First-principles data

crystal & symmetry & system & functional & remark & result \\
\hline
cubic BaSr(110) surface & Fd$\bar{3}$m, no. 227 & 10.1 Å thin film & r²SCAN+SOC & doubtful & density of electronic states g(E) within roughly 0.2 eV on either side of the Fermi level 1.274 states/eV per atom \\
Zr8Au & I4/mmm & (100) surface, 19.1 Å film & LDA & - & density of electronic states g(E) within roughly 0.2 eV on either side of the Fermi level 1.322 states/eV per atom \\
tetragonal CaMgCu(100) surface & P4/nmm, no. 129 & 16.9 Å thin film & LDA & - & density of electronic states g(E) within roughly 0.2 eV on either side of the Fermi level 0.702 states/eV per atom \\
tetragonal Rh$_2$Pt(101) surface & I4/mmm, no. 139 & 10.5 Å thin film & LDA (VWN) & - & density of electronic states g(E) within roughly 0.2 eV on either side of the Fermi level 1.611 states/eV per atom \\
Rh$_3$Sn$_4$ & - & slab cut parallel to the (100) plane, about 12 Å thick, with cobalt in place of the outermost rhodium & HSE & - & density of electronic states g(E) within roughly 0.2 eV on either side of the Fermi level 0.415 states/eV per atom; spin polarisation of the electronic states near the Fermi level 15.14 %; max. atomic spin moment m$_s$ 1.818 μB \\
tetragonal LaAu$_2$Zn$_2$(100) surface & I4/mmm, no. 139 & 8.2 Å thin film & HSE & - & density of electronic states g(E) within roughly 0.2 eV on either side of the Fermi level 0.437 states/eV per atom \\
rhombohedral SrNi$_2$Ge & R$\bar{3}$m, no. 166 & - & HISS & - & density of electronic states g(E) within roughly 0.2 eV on either side of the Fermi level 0.425 states/eV per atom; Fermi velocity averaged over the Fermi surface 7.085 10⁵ m/s \\
tetragonal Zr$_2$PdGe$_2$ & P4/mbm, no. 127 & - & HSE & doubtful: the average over energy may be far from the value at the Fermi level itself, and can even change the other way & density of electronic states g(E) within roughly 0.2 eV on either side of the Fermi level 0.352 states/eV per atom \\
rhombohedral Cr$_2$TaNbC$_4$ & R$\bar{3}$m, no. 166 & - & GGA-PBEsol & - & density of electronic states g(E) within roughly 0.2 eV on either side of the Fermi level 0.601 states/eV per atom; spin polarisation of the electronic states near the Fermi level 36.41 %; Hill shear modulus 182.6 GPa; Hill Young's modulus E$_H$ 452.2 GPa; elastic modulus C$_{11}$ 507.1 GPa; elastic modulus C$_{12}$ 180.7 GPa \\
LaYRhCu & - & (110) film, about 10 Å thick, with Sc for the outermost La & r²SCAN & doubtful & density of electronic states g(E) within roughly 0.2 eV on either side of the Fermi level 0.898 states/eV per atom \\
VMoSi & - & (10-10) film, about 12 Å thick (on the ordered crystal's own axes), with Zr for the outermost V & GGA-PBEsol & - & density of electronic states g(E) within roughly 0.2 eV on either side of the Fermi level 0.694 states/eV per atom \\
tetragonal SrSc$_2$In$_3$(101) surface & P4/mmm, no. 123 & 10.4 Å thin film & r²SCAN & - & density of electronic states g(E) within roughly 0.2 eV on either side of the Fermi level 0.618 states/eV per atom \\
tetragonal V$_3$CoNi$_2$ & P4/mmm, no. 123 & - & HSE & - & density of electronic states g(E) within roughly 0.2 eV on either side of the Fermi level 0.585 states/eV per atom \\
Sr3Cu4Al2 & C2/m & (110) surface, 12.0 Å film & HSE & - & density of electronic states g(E) within roughly 0.2 eV on either side of the Fermi level 0.495 states/eV per atom \\
rhombohedral BaRh$_2$Zn(11$\bar{2}$0) surface & R3m, no. 160 & 8.7 Å thin film & GGA-PBEsol & - & density of electronic states g(E) within roughly 0.2 eV on either side of the Fermi level 1.017 states/eV per atom \\
orthorhombic TiV$_3$(001) surface & Cmcm, no. 63 & 4.2 Å thin film & r²SCAN & - & density of electronic states g(E) within roughly 0.2 eV on either side of the Fermi level 1.012 states/eV per atom \\